R-3m Sb2Te3(0001) on I4/mcm RbN3(100) was studied in r2SCAN+rVV10 with HSE06 band edges, where its valence band lineup (film measured from the substrate) equals 1.60 eV and its conduction band lineup (film measured from the substrate) equals -3.75 eV.
the cubic Pt (111)/rhombohedral TeO3 (11-20) contact, lattice match 2 was studied in r2SCAN+rVV10 with HSE06 band edges (remark: this method failed a lab check: a barrier's change between two metals on one substrate), where its Φ_Bn equals -0.0604 eV and its Φ_Bp equals 3.21 eV.
Within r2SCAN+rVV10 with HSE06 band edges, trigonal Mg4Ta2O9 (0001) grown on hexagonal WSe2 (0001) is found to have a valence band lineup (film measured from the substrate) of -0.928 eV and a conduction band lineup (film measured from the substrate) of 3.54 eV.
the GeSn (Sn fraction 0.0625)–Si heterointerface grown on Ge(001) was studied in HSE06 + spin-orbit coupling, where its conduction band lineup (second layer measured from the first layer) equals -0.732 eV, its valence band lineup (first layer measured from the second layer) equals 0.655 eV, its calculated E_g(first layer) equals 0.546 eV and its calculated E_g(second layer) equals 0.469 eV.
Within DFT-r2SCAN, a-Al2O3 with a SnTi metal gate (remark: a learned potential made the glass; this method failed a lab check: effective work function on HfO₂) is found to have a metal gate effective work function of 4.10 eV.
Cu(001) on TiN(001) (rock salt structure) was studied in r2SCAN+rVV10, where its ideal work of separation equals 1.83 J m⁻², its adhesion work (no more than twice the surface energy of the metal) equals 1.83 J m⁻², its contact angle equals 95.4 ° and its film–substrate separation equals 2.34 angstrom.
R-3m RbYS2(10-14) on Pn-3m Cu2O(110) was studied in r2SCAN+rVV10 with HSE06 band edges, where its valence band lineup (film measured from the substrate) equals -1.10 eV and its conduction band lineup (film measured from the substrate) equals 0.164 eV.
Within DFT-r2SCAN, a-ZrO2 with a Sb3Ta metal gate (remark: a learned potential made the glass; this method failed a lab check: effective work function on HfO₂) is found to have a metal gate effective work function of 4.53 eV.
orthorhombic Cu2GeTe3 (010) on cubic ZnTe (110) was studied in r2SCAN+rVV10, where its minimum distance across the interface d_min equals 2.56 angstrom and its interfacial dipole equals -0.387 eV.
the Ag (111)–1L-MoTe2 interface was studied in r2SCAN+rVV10 with HSE06 band edges (remark: this method failed a lab check: a barrier's change between two contacts, against spectra), where its Φ_Bn equals 0.431 eV and its Φ_Bp equals 0.945 eV.
Within r2SCAN+rVV10 with HSE06 band edges, trigonal SnS2 (0001) grown on tetragonal HfO2 (101) is found to have a valence band lineup (film measured from the substrate) of 0.394 eV and a conduction band lineup (film measured from the substrate) of -3.63 eV.
Fm-3m NaF(100) on P-1 HfZrO4(001) [baddeleyite (001)] was studied in r2SCAN+rVV10 with HSE06 band edges, where its valence band lineup (film measured from the substrate) equals -2.42 eV and its conduction band lineup (film measured from the substrate) equals 1.04 eV.
Within r2SCAN+rVV10 with HSE06 band edges, cubic Si (111) grown on trigonal CaMg2N2 (0001) is found to have a valence band lineup (film measured from the substrate) of 0.396 eV and a conduction band lineup (film measured from the substrate) of -1.79 eV.
Within r2SCAN+rVV10, R-3c AlF3(10-11) on R-3 ZnSnF6(01-12) is found to have an ideal work of separation of 0.932 J m⁻², a minimum distance across the interface d_min of 1.73 angstrom and an interfacial dipole of 1.47 eV.
Within r2SCAN+rVV10 with HSE06 band edges, cubic LiCl (100) grown on orthorhombic Y3TaO7 (010) is found to have a valence band lineup (film measured from the substrate) of -0.532 eV and a conduction band lineup (film measured from the substrate) of 2.30 eV.
Within r2SCAN+rVV10, V(110) on Y2SiO5(−111) (X2 oxyorthosilicate structure) is found to have a film–substrate separation of 1.18 angstrom.
Within DFT-r2SCAN, Y3Ge5 on Si(111) is found to have an interfacial energy γ of -0.247 J m⁻².
Within DFT-r2SCAN, WSi2 on GaP(110) is found to have an interfacial energy γ of 1.72 J m⁻².
Within r2SCAN+rVV10, cubic BaTe (100) on orthorhombic Si2CN4 (100) is found to have an ideal work of separation of 0.533 J m⁻², a minimum distance across the interface d_min of 2.63 angstrom and an interfacial dipole of -1.04 eV.
Within r2SCAN+rVV10 with HSE06 band edges, orthorhombic CaZrO3 (001) grown on monoclinic Pb2O3 (100) is found to have a valence band lineup (film measured from the substrate) of -1.29 eV and a conduction band lineup (film measured from the substrate) of 2.35 eV.
cubic CdO (100) grown on cubic Y2Ti2O7 (100) was studied in r2SCAN+rVV10 with HSE06 band edges, where its valence band lineup (film measured from the substrate) equals 0.416 eV and its conduction band lineup (film measured from the substrate) equals -3.21 eV.
cubic KF (100) grown on cubic LiBr (100) was studied in r2SCAN+rVV10 with HSE06 band edges, where its valence band lineup (film measured from the substrate) equals -2.42 eV and its conduction band lineup (film measured from the substrate) equals -0.155 eV.
Within r2SCAN+rVV10 with HSE06 band edges, Pm-3m RuAl(110) on Cmc21 Rb2Se3(110) (remark: this method failed a lab check: a barrier's change between two metals on one substrate) is found to have a Φ_Bn of 0.901 eV and a Φ_Bp of 0.643 eV.
hexagonal Ti5CuSn3 intermetallic [P6_3/mcm] (partner: sapphire(0001)) was studied in DFT-r2SCAN, where its r2SCAN work of adhesion W_ad to α-Al₂O₃(0001) equals 2.13 J m⁻² and its wetting ratio W_a/W_c on α-Al₂O₃(0001) from the r2SCAN meta-GGA equals 0.68.
Within r2SCAN+rVV10, P6/mmm TaB2(10-12) on Fm-3m BaTe(100) is found to have a minimum distance across the interface d_min of 2.82 angstrom and an interfacial dipole of 1.30 eV.
Within r2SCAN+rVV10, monolayer arsenene on Ti(11-20) (remark: the sheet didn't stay whole) is found to have a W_ad (unrelaxed) of 5.85 J m⁻², a vertical separation d_z at the interface of 1.25 angstrom, a contact work function of 3.28 eV and a shift of the vacuum level caused by the 2D overlayer of 1.35 eV.
chalcopyrite CaGeN2 (partner: Ag(111), face: (1 0 1)) was studied in a learned potential, on a structure that it relaxed and DFT didn't, where its MLIP work of adhesion W_ad with Ag(111) (MLIP-relaxed structure, no DFT relaxation) equals 0.97 J m⁻², its ratio of work of adhesion to work of cohesion for the interface with Ag(111) (relaxed and evaluated with a machine-learning interatomic potential, without DFT relaxation) equals 0.40 and its MLIP interfacial energy with Ag(111) (MLIP-relaxed geometry, no DFT relaxation) equals 2.06 J m⁻².
trigonal SiTe2 (10-10) on cubic GaP (111)B was studied in r2SCAN+rVV10, where its minimum distance across the interface d_min equals 2.29 angstrom and its interfacial dipole equals -0.619 eV.
Within HSE06 + spin-orbit coupling, the InGaAs (In fraction 0.625)–In0.5Al0.4375Ga0.0625As heterointerface grown on InP(001) is found to have a conduction band lineup (second layer measured from the first layer) of 0.501 eV, a valence band lineup (first layer measured from the second layer) of 0.266 eV, a calculated E_g(first layer) of 0.536 eV and a calculated E_g(second layer) of 1.30 eV.
cubic KCl (100) grown on rhombohedral Ca2PI (10-14) was studied in r2SCAN+rVV10 with HSE06 band edges, where its valence band lineup (film measured from the substrate) equals -4.20 eV and its conduction band lineup (film measured from the substrate) equals 0.0716 eV.
Within r2SCAN+rVV10, tetragonal In (110) on orthorhombic Sr2Nb2O7 (010) is found to have a minimum distance across the interface d_min of 2.37 angstrom and an interfacial dipole of 0.376 eV.
P63/mmc TaS2(0001) on Cmcm ZrGe2(010) was studied in r2SCAN+rVV10, where its ideal work of separation equals 2.10 J m⁻², its minimum distance across the interface d_min equals 2.53 angstrom and its V_CPD equals 2.42 eV.